{"formula": "NbSiC2", "sg": "Pmc2_1", "xc": "DFT (r2SCAN)", "mean density of states in a window of roughly ±0.2 eV centred on EF [states/eV per atom]": 0.388}